Ir(Al) Σ11 (113)/[1-10] symmetric tilt grain boundary, fcc Ir host with Al at the boundary (substitutional at an Ir site 2.3 Å from the GB plane, one solute per 0.86 nm²) was studied in DFT (r2SCAN) (remark: this method missed its lab check), where its energy change on moving the solute from a substitutional site in bulk Ir to the segregation site equals 0.06 eV.